Simulation summary

CuZnIn in Imma; r2SCAN+rVV10; ρ_calc: 8.55 g/cm³; formation energy with respect to competing phases: 87 meV/atom; E_coh: 2.83 eV/atom; total DOS at the Fermi energy: 0.29 per eV per atom
HfNbNi2 in Pm, monoclinic; r2SCAN; ρ_calc: 11.01 g/cm³; formation energy with respect to competing phases: 53 meV/atom; E_coh: 5.85 eV/atom; total DOS at the Fermi energy: 0.81 per eV per atom
YIrO4 in P2_1/c, monoclinic; r2SCAN; ρ_calc: 7.88 g/cm³; formation energy with respect to competing phases: 11 meV/atom; E_coh: 5.87 eV/atom
Y2Cr2S5 in P2_1/c, monoclinic; r2SCAN+rVV10; ρ_calc: 4.13 g/cm³; formation energy with respect to competing phases: 35 meV/atom; E_coh: 5.22 eV/atom
Sc6Si in Pbcm, orthorhombic; r2SCAN; ρ_calc: 2.99 g/cm³; formation energy with respect to competing phases: 99 meV/atom; E_coh: 4.33 eV/atom; total DOS at the Fermi energy: 0.94 per eV per atom
Lu2ZnO4 in Pnma, orthorhombic; r2SCAN; ρ_calc: 8.26 g/cm³; formation energy with respect to competing phases: 86 meV/atom; E_coh: 6.21 eV/atom
Cs5Ni2Fe3O10 in C2, monoclinic; r2SCAN+U; ρ_calc: 5.06 g/cm³; formation energy with respect to competing phases: 28 meV/atom
Be2Sb2O7 in P-1, triclinic; r2SCAN; ρ_calc: 5.53 g/cm³; formation energy with respect to competing phases: 81 meV/atom; E_coh: 4.86 eV/atom